Computed values

With DFT-PBE, we obtain for ZrSiC2 in No. 160 ((0001) biaxial strain, ε = +4.5%) a lowest optical phonon at the zone centre (negative if imaginary) of 153.4 cm⁻¹.